According to LAK on r2SCAN geometries, an In atom (bonded to 6 O at 2.13 to 2.23 Å) (the lower in coupling of 2 such) in amorphous-phase In2O3 (quenched sample no. 6, free of defects) (remark: such values missed their lab check, which had only other elements; a learned potential made the glass) has a quadrupole coupling C_Q of ¹¹⁵In of 143 MHz. According to HSE06 on r2SCAN geometries, an In atom (bonded to 5 O; 3.93 Å from the defect) at an O vacancy with one H 3.6 Å away (charge -1; as H on metal; the missing O was bonded to 3 In and 1 Ga; the metals nearest to the vacant site are Ga at 1.3 Å, In at 1.7 Å, In at 2.6 Å, In at 2.6 Å and In at 3.7 Å) in amorphous ternary oxide containing indium and gallium in a mole ratio of 3 to 1 (remark: such values missed their lab check, which had only other elements; a learned potential made the glass; metals trap two of the electrons, and in HSE06 such forms are almost never as stable as charge +1) has a quadrupole coupling C_Q of ¹¹⁵In of -160 MHz. At the r2SCAN level, an In atom (bonded to 5 O; to 6 O without the defect; 3.41 Å from the defect) at an O vacancy holding one H (charge -1; as H on metal; the missing O was bonded to 1 In and 2 Ga; nearest metals Ga at 1.7 Å, Ga at 2.1 Å, Ga at 2.5 Å, In at 3.2 Å and In at 3.4 Å) in a-In–Ga–Zn–O with cation ratio In:Ga:Zn = 1:2:1 (remark: such values missed their lab check, which had only other elements; a learned potential made the glass; metals trap two of the electrons, and in HSE06 such forms are almost never as stable as charge +1; includes a lasting rearrangement of the glass) shows a quadrupole coupling C_Q of ¹¹⁵In of 255 MHz and a field-gradient asymmetry η of 0.53. According to r2SCAN, an In atom (bonded to 5 O; to 6 O without the defect; 2.49 Å from the defect) at an O vacancy (charge +2; the missing O was bonded to 2 In and 2 Zn; nearest metals Zn at 2.2 Å, In at 2.5 Å, Zn at 2.6 Å, In at 2.6 Å and Zn at 3.3 Å) in amorphous ternary oxide containing indium and zinc in a mole ratio of 1 to 2 (remark: such values missed their lab check, which had only other elements; a learned potential made the glass) has a quadrupole coupling C_Q of ¹¹⁵In of 249 MHz and a field-gradient asymmetry η of 0.36. At the LAK on r2SCAN geometries level, an In atom (bonded to 6 O; 3.63 Å from the defect) at interstitial H (charge -1; as a hydroxyl; nearest metals Ga at 2.4 Å, In at 2.5 Å, Ga at 2.7 Å, Zn at 2.7 Å and In at 2.7 Å) in a-In–Ga–Zn–O with cation ratio In:Ga:Zn = 2:1:1 (remark: such values missed their lab check, which had only other elements; a learned potential made the glass; metals trap two of the electrons, and in HSE06 such forms are almost never as stable as charge +1; includes a lasting rearrangement of the glass) shows a quadrupole coupling C_Q of ¹¹⁵In of 43 MHz. At the HSE06 on r2SCAN geometries level, an In atom (bonded to 6 O; 3.81 Å from the defect) at interstitial H (charge -1; as H on metal; nearest metals Zn at 1.7 Å, In at 1.9 Å, Zn at 2.8 Å, Zn at 3.0 Å and Zn at 3.4 Å) in amorphous ternary oxide containing indium and zinc in a mole ratio of 2 to 1 (remark: such values missed their lab check, which had only other elements; a learned potential made the glass; usually not the lowest form at this charge; includes a lasting rearrangement of the glass) shows a quadrupole coupling C_Q of ¹¹⁵In of -178 MHz. According to r2SCAN, an In atom (bonded to 5 O and 1 H; to 6 O without the defect; 2.31 Å from the defect) at an O vacancy holding one H (charge +1; as H on metal; the missing O was bonded to 3 In and 1 Ga; nearest metals Ga at 1.9 Å, In at 2.1 Å, In at 2.3 Å, In at 2.7 Å and In at 3.6 Å) in amorphous ternary oxide containing indium and gallium in a mole ratio of 1 to 2 (remark: such values missed their lab check, which had only other elements; a learned potential made the glass) has a quadrupole coupling C_Q of ¹¹⁵In of 323 MHz and a field-gradient asymmetry η of 0.30. At the HSE06 on r2SCAN geometries level, an In atom (with a share of the trapped electrons; neighbours O at 2.13, 2.16, 2.20 and 2.43 Å; nearest metal Zn at 2.80 Å; 2.62 Å from the defect) at interstitial H (charge -1; as a hydroxyl; nearest metals Zn at 2.3 Å, Zn at 2.4 Å, Ga at 2.6 Å, In at 2.6 Å and In at 3.0 Å) in a-In–Ga–Zn–O with cation ratio In:Ga:Zn = 1:3:2 (remark: such values missed their lab check, which had only other elements; a learned potential made the glass; metals trap two of the electrons, and in HSE06 such forms are almost never as stable as charge +1) shows a quadrupole coupling C_Q of ¹¹⁵In of -210 MHz and a field-gradient asymmetry η of 0.79. At the r2SCAN with semicore states level, an In atom (bonded to 5 O at 2.04 to 2.14 Å) in a-In–Ga–Zn–O with cation ratio In:Ga:Zn = 2:3:1 (quenched sample no. 5, free of defects) (remark: such values missed their lab check, which had only other elements; a learned potential made the glass) shows a quadrupole coupling C_Q of ¹¹⁵In of 216 MHz. According to r2SCAN, an In atom (bonded to 5 O; 2.31 Å from the defect) at an O vacancy (charge +2; the missing O was bonded to 3 In and 1 Zn; nearest metals In at 2.2 Å, In at 2.3 Å, Zn at 2.7 Å, In at 2.7 Å and In at 3.4 Å) in amorphous ternary oxide containing indium and zinc in a mole ratio of 5 to 1 (remark: such values missed their lab check, which had only other elements; a learned potential made the glass) has a quadrupole coupling C_Q of ¹¹⁵In of 123 MHz and a field-gradient asymmetry η of 0.66. At the r2SCAN with semicore states level, an In atom (bonded to 5 O at 2.08 to 2.21 Å) in a-In–Ga–Zn–O with cation ratio In:Ga:Zn = 5:1:3 (quenched sample no. 6, free of defects) (remark: such values missed their lab check, which had only other elements; a learned potential made the glass) shows a quadrupole coupling C_Q of ¹¹⁵In of 321 MHz. At the r2SCAN with semicore states level, an In atom (bonded to 5 O at 2.03 to 2.32 Å) in a-In–Ga–Zn–O with cation ratio In:Ga:Zn = 10:1:1 (quenched sample no. 5, free of defects) (remark: such values missed their lab check, which had only other elements; a learned potential made the glass) shows a quadrupole coupling C_Q of ¹¹⁵In of 336 MHz. At the r2SCAN level, an In atom (neighbours O at 1.99, 2.05 and 2.19 Å; H at 1.76 Å; nearest metal In at 3.21 Å; 1.76 Å from the defect) at an O vacancy holding one H (charge +1; as H on metal; the missing O was bonded to 3 In and 1 Ga; nearest metals In at 2.5 Å, In at 2.5 Å, In at 2.7 Å, Ga at 2.7 Å and In at 3.0 Å) in amorphous ternary oxide containing indium and gallium in a mole ratio of 1 to 1 (remark: such values missed their lab check, which had only other elements; a learned potential made the glass; includes a lasting rearrangement of the glass) shows a quadrupole coupling C_Q of ¹¹⁵In of 383 MHz and a field-gradient asymmetry η of 0.41. According to r2SCAN, an In atom (with a share of the trapped electrons; neighbours O at 2.12, 2.37, 2.39, 2.40 and 2.50 Å; nearest metal Zn at 2.70 Å; 2.66 Å from the defect) at interstitial H (charge -1; as a hydroxyl; nearest metals Zn at 2.5 Å, Zn at 2.5 Å, In at 2.7 Å, Ga at 2.7 Å and Zn at 3.2 Å) in amorphous In-Ga-Zn oxide (In:Ga:Zn = 2:1:3) (remark: such values missed their lab check, which had only other elements; a learned potential made the glass; it may ionize in a larger cell; metals trap two of the electrons, and in HSE06 such forms are almost never as stable as charge +1) has a quadrupole coupling C_Q of ¹¹⁵In of -219 MHz and a field-gradient asymmetry η of 0.41. At the r2SCAN level, an In atom (bonded to 6 O; 3.95 Å from the defect) at an O vacancy holding two H (charge 0; as two H on metals; the missing O was bonded to 1 In and 2 Ga; nearest metals Ga at 2.1 Å, In at 2.1 Å, Ga at 2.4 Å, Ga at 3.2 Å and In at 3.7 Å) in a-In–Ga–Zn–O with cation ratio In:Ga:Zn = 3:2:1 (remark: such values missed their lab check, which had only other elements; a learned potential made the glass) shows a quadrupole coupling C_Q of ¹¹⁵In of 124 MHz and a field-gradient asymmetry η of 0.76. At the HSE06 on r2SCAN geometries level, an In atom (bonded to 5 O; 3.82 Å from the defect) at interstitial H (charge -1; as H on metal; nearest metals In at 2.0 Å, In at 2.0 Å, Ga at 3.0 Å, Ga at 3.2 Å and In at 3.5 Å) in amorphous In-Ga oxide (In:Ga = 2:1) (remark: such values missed their lab check, which had only other elements; a learned potential made the glass; usually not the lowest form at this charge; includes a lasting rearrangement of the glass) shows a quadrupole coupling C_Q of ¹¹⁵In of -139 MHz. At the LAK on r2SCAN geometries level, an In atom (bonded to 5 O at 2.11 to 2.26 Å) in amorphous In-Ga-Zn oxide (In:Ga:Zn = 3:1:1) (defect-free, quenched sample 6) (remark: such values missed their lab check, which had only other elements; a learned potential made the glass) shows a quadrupole coupling C_Q of ¹¹⁵In of 321 MHz. According to r2SCAN with semicore states, an In atom (bonded to 5 O at 2.08 to 2.18 Å) in amorphous ternary oxide containing indium and zinc in a mole ratio of 1 to 1 (quenched sample no. 6, free of defects) (remark: such values missed their lab check, which had only other elements; a learned potential made the glass) has a quadrupole coupling C_Q of ¹¹⁵In of 323 MHz. According to LAK on r2SCAN geometries, an In atom (bonded to 6 O; 3.75 Å from the defect) at an O vacancy with one H 3.5 Å away (charge -1; as H on metal; the missing O was bonded to 3 In and 1 Ga; the metals nearest to the vacant site are In at 1.6 Å, In at 1.8 Å, In at 2.2 Å, Zn at 3.5 Å and Ga at 3.6 Å) in amorphous-phase InGaZnO4 (remark: such values missed their lab check, which had only other elements; a learned potential made the glass; metals trap two of the electrons, and in HSE06 such forms are almost never as stable as charge +1; the sign means little, as η is near 1) has a quadrupole coupling C_Q of ¹¹⁵In of 90 MHz. According to LAK on r2SCAN geometries, an In atom (bonded to 5 O and 1 H; to 5 O without the defect; 1.78 Å from the defect) at an O vacancy holding one H (charge +1; as H on metal; the missing O was bonded to 3 In and 1 Zn; nearest metals In at 1.8 Å, Zn at 2.0 Å, In at 2.2 Å, Ga at 3.5 Å and Zn at 3.7 Å) in amorphous In-Ga-Zn oxide (In:Ga:Zn = 2:1:2) (remark: such values missed their lab check, which had only other elements; a learned potential made the glass; includes a lasting rearrangement of the glass) has a quadrupole coupling C_Q of ¹¹⁵In of -170 MHz. According to HSE06 on r2SCAN geometries, an In atom (bonded to 5 O; 2.81 Å from the defect) at interstitial H (charge -1; as a hydroxyl; nearest metals Zn at 2.6 Å, In at 2.8 Å, Ga at 2.8 Å, In at 2.8 Å and Zn at 2.9 Å) in a-In–Ga–Zn–O with cation ratio In:Ga:Zn = 3:1:2 (remark: such values missed their lab check, which had only other elements; a learned potential made the glass; it may ionize in a larger cell; metals trap two of the electrons, and in HSE06 such forms are almost never as stable as charge +1) has a quadrupole coupling C_Q of ¹¹⁵In of 136 MHz. At the HSE06 on r2SCAN geometries level, an In atom (bonded to 6 O; 2.92 Å from the defect) at two interstitial H from a split H2 (charge 0; as one H on metal and a hydroxyl; the metals nearest to either H are In at 1.8 Å, In at 2.6 Å, In at 2.6 Å, In at 2.6 Å and In at 2.7 Å) in a-In–Ga–Zn–O with cation ratio In:Ga:Zn = 4:1:1 (remark: such values missed their lab check, which had only other elements; a learned potential made the glass) shows a quadrupole coupling C_Q of ¹¹⁵In of -192 MHz. At the HSE06 on r2SCAN geometries level, an In atom (bonded to 5 O; 3.76 Å from the defect) at an O vacancy with one H 3.4 Å away (charge -1; as H on metal; the missing O was bonded to 1 Ga and 2 Zn; the metals nearest to the vacant site are Zn at 1.6 Å, Zn at 1.7 Å, Zn at 2.1 Å, Zn at 2.2 Å and Zn at 3.3 Å) in a-In–Ga–Zn–O with cation ratio In:Ga:Zn = 1:1:4 (remark: such values missed their lab check, which had only other elements; a learned potential made the glass; it may ionize in a larger cell; metals trap two of the electrons, and in HSE06 such forms are almost never as stable as charge +1; includes a lasting rearrangement of the glass; the sign means little, as η is near 1) shows a quadrupole coupling C_Q of ¹¹⁵In of -123 MHz. According to r2SCAN with semicore states, an In atom (bonded to 5 O at 2.08 to 2.16 Å) in amorphous In-Ga oxide (In:Ga = 1:5) (defect-free, quenched sample 6) (remark: such values missed their lab check, which had only other elements; a learned potential made the glass) has a quadrupole coupling C_Q of ¹¹⁵In of 314 MHz.